bare Pt(111) slab, one impact of a neutral 4 eV Xe atom, projectile launched 45° from the normal, aimed to miss one top-layer platinum atom by 0.70 Å and another by 1.57 Å, 0 K substrate, taken when the projectile feels the strongest force
functional: RPBE on r2SCAN geometries
remark: not checked against measurements; one trajectory, not a mean
potential energy U, with U = 0 for the slab at rest and the projectile infinitely far away: 2.67 eV

bare W(100) slab, one impact of a neutral 8 eV He atom, incident along the normal, on a line that passes 1.87 Å from W at the top and 1.94 Å from W at the top, slab at 0 K, at the moment of the greatest force on the projectile
functional: r2SCAN meta-GGA
remark: not checked against measurements; one trajectory, not a mean
potential energy U, with U = 0 for the slab at rest and the projectile infinitely far away: 7.55 eV

Si(100)-(2×1), with one Cl on each dimer atom, one impact of a neutral 25 eV Ar atom, incident along the normal, aimed at a point 0.1 Å from the highest Si atom, on a line that passes 0.75 Å from Cl 1.9 Å above the top and 0.10 Å from Si at the top, slab at 0 K, at the moment of the greatest force on the projectile
functional: r2SCAN+rVV10 on r2SCAN geometries
remark: not checked against measurements; one trajectory, not a mean
potential energy U, with U = 0 for the slab at rest and the projectile infinitely far away: 10.63 eV

bare monoclinic HfO2(-111), one impact of a neutral 25 eV Cl atom, incident along the normal, on a line that passes 0.80 Å from O 1.2 Å below the top and 1.59 Å from Hf 1.2 Å below the top, slab at 0 K, at the moment of the greatest force on the projectile
functional: r2SCAN meta-GGA
remark: not checked against measurements; one trajectory, not a mean
potential energy U, with U = 0 for the slab at rest and the projectile infinitely far away: 12.62 eV